DFT results

We ran r²SCAN on HfInGa2 (I4/mmm) and found that its volume per atom is 18.4 Å³/atom.
When B10 N4 Zr9 (P-6m2) is calculated with r²SCAN, the volume per atom is 10.9 Å³/atom.
When FeCoAl2 (Fm-3m) (no spin) is calculated with r²SCAN, the volume per atom is 11.4 Å³/atom.
We ran r²SCAN on Fe3 Rh2 (R-3m) and found that its volume per atom is 13.1 Å³/atom.
When Nb2 O5 Sr1 (P2/m) is calculated with r²SCAN, the volume per atom is 13.2 Å³/atom.
When Fe3Cu5 (C2/m) is calculated with r²SCAN, the volume per atom is 11.7 Å³/atom.
When BaRe2O7 (C2/c) is calculated with r²SCAN, the volume per atom is 12.6 Å³/atom.
When Nb1 Pd2 Se5 Y1 (Amm2) is calculated with r2SCAN+rVV10, the volume per atom is 22.3 Å³/atom.
We ran r²SCAN on Al3 Co1 Ni1 (P-4c2) and found that its volume per atom is 13.1 Å³/atom.
When Co12 P7 Sc2 (P-6) is calculated with r²SCAN, the volume per atom is 11.3 Å³/atom.
When Mn5 Ni1 Si6 (P2_1/m) is calculated with r²SCAN, the volume per atom is 12.8 Å³/atom.
When Ac1 As1 (Pm-3m) is calculated with r2SCAN+rVV10, the volume per atom is 28.6 Å³/atom.
When C1 Pd2 (Amm2) is calculated with r²SCAN, the volume per atom is 12.6 Å³/atom.
We ran r²SCAN on O5 W1 Zn2 (P-1) and found that its volume per atom is 12.2 Å³/atom.
We ran r²SCAN on BeIn2GeSb4 (I-4) and found that its volume per atom is 29.9 Å³/atom.
We ran r2SCAN+U on Cr2OsO6 (P42/mnm) and found that its volume per atom is 10.2 Å³/atom.
When V7Mn8Si (Pm-3m) is calculated with r²SCAN, the volume per atom is 13.2 Å³/atom.
When BaLa3O3 (C2) is calculated with r²SCAN, the volume per atom is 25.2 Å³/atom.
We ran r2SCAN+U on B2 Co1 O6 Y1 (P2_12_12_1) and found that its volume per atom is 9.0 Å³/atom.
We ran r²SCAN on Ga3 O6 Zr1 (C2/m) and found that its volume per atom is 13.4 Å³/atom.
We ran r2SCAN+rVV10 on astatine (Cmcm) (spin-paired calculation) and found that its volume per atom is 45.2 Å³/atom.
We ran r²SCAN on CsNi3Ag5 (P3) and found that its volume per atom is 24.1 Å³/atom.
When Al1 Fe1 Mn1 (P4/mmm) is calculated with r²SCAN, the volume per atom is 13.2 Å³/atom.
When Sr2MgAlN3 (P-1) is calculated with r²SCAN, the volume per atom is 15.5 Å³/atom.